First-principles data

formula	space group	system	method	density of states within about 0.2 eV of the Fermi level [states/eV per atom]
ZrIrP	Pnma	(100) surface, 16.2 Å film	r2SCAN+SOC	0.283